- methyl-terminated amorphous SiO<sub>2</sub> with residual OH (2.8 Si-CH<sub>3</sub> and 1.4 OH per nm²), a model of SiOCH, reaction O-H* + Ni(dmap)2 → O-Ni(dmap)* + Hdmap (Ni(dmap)2 = bis(1-dimethylamino-2-propoxo)nickel), simulation cell cross-section 1.45 nm²: optB88-vdW//r2SCAN+rVV10 (remark: r2SCAN+rVV10 missed its lab check on barriers; a lower path may exist; a spin crossing wasn't calculated; its electronic state is in doubt; one patch of a glass that a learned potential made; the slab may have a lower form) activation barrier (from the adsorbed state) 0.80 eV, transition-state energy (relative to the separated reactants) -0.76 eV
- a-HfO<sub>2</sub> with a surface OH coverage of 6.7 per nm², reaction C5H9O2* + H2O → tBuCOOH + OH* at a full inhibitor layer of pivalic acid (bound by tBuCOOH + OH* → C5H9O2* + H2O; 3.3 per nm²), simulation cell cross-section 1.19 nm²: rev-vdW-DF2//r2SCAN+rVV10 (remark: r2SCAN+rVV10 missed its lab check on layers' densities and losses; a higher saddle may lie on the way; includes a rearrangement of the surface; one patch of a glass that a learned potential made) activation barrier (from the adsorbed state) 1.01 eV
- TiN(111) covered by a complete O layer continuing the N sublattice, with H on one third of the O atoms, reaction Ru(cymene)(chd) → Ru(cymene)* + chd (with further changes of bonds; Ru(cymene)(chd) = (1,3-cyclohexadiene)(p-cymene)ruthenium), simulation cell cross-section 0.93 nm²: rev-vdW-DF2//r2SCAN+rVV10 (remark: r2SCAN+rVV10 missed its lab check on barriers; crowded by its periodic images; other bonds change too) activation barrier (from the adsorbed state) 1.92 eV, transition-state energy (relative to the separated reactants) 0.74 eV
- bare TiC(100) surface, reaction RuCp2 → C10H9Ru* + H* (by C-H scission; RuCp2 = bis(cyclopentadienyl)ruthenium), simulation cell cross-section 1.21 nm²: rev-vdW-DF2//r2SCAN+rVV10 (remark: r2SCAN+rVV10 missed its lab check on barriers) activation barrier (from the adsorbed state) 0.97 eV, transition-state energy (relative to the separated reactants) 0.39 eV
- clean Ru(0001), reaction Ir(acac)3 → Ir(acac)2* + acac* (Ir(acac)3 = tris(acetylacetonato)iridium), simulation cell cross-section 1.57 nm²: r2SCAN+rVV10 (remark: this method missed its lab check on barriers; crowded by its periodic images; the adsorbed molecule has a nearly broken bond) activation barrier (from the adsorbed state) 1.42 eV
- clean W(110), reaction WF6 → WF5* + F* at a full inhibitor layer of acetic acid (bound by AcOH → C2H3O2* + ½ H2; 7.4 per nm²), less one molecule per cell,, simulation cell cross-section 1.48 nm²: optB88-vdW//r2SCAN+rVV10 (remark: not checked against measurements; from a constrained structure, not a true saddle; the adsorbed precursor is ionized, so this holds only at about one per cell; the inhibitors move aside, over an unknown barrier) activation barrier (from the adsorbed state) 2.33 eV
- clean Pt(111), reaction C6H15O3Si* + H2 → Si(nPr)(OMe)3 + H* at a full inhibitor layer of trimethoxy(propyl)silane (bound by Si(nPr)(OMe)3 → SiC6H15O3* + ½ H2; 1.8 per nm²), simulation cell cross-section 1.67 nm²: rev-vdW-DF2//r2SCAN+rVV10 (remark: r2SCAN+rVV10 missed its lab check on layers' densities and losses; the saddle may be that of another motion) activation barrier (from the adsorbed state) 0.25 eV, transition-state energy (relative to the separated reactants) 0.21 eV, largest barrier from a minimum on the path itself 0.66 eV
- amorphous Al2O3 with 7.2 OH per nm², carrying the product of O-H* + RuCpEt(CO)2 → O-RuEt(CO)2* + CpH, reaction RuEt(CO)2* + H2 → RuH(CO)2* + C2H6, simulation cell cross-section 1.11 nm²: optB88-vdW//r2SCAN+rVV10 (remark: not checked against measurements; a higher saddle may lie on the way; one patch of a glass that a learned potential made; the precursor's own reaction is doubtful; the slab has a lower form) activation barrier (from the adsorbed state) 0.72 eV, transition-state energy (relative to the separated reactants) 0.63 eV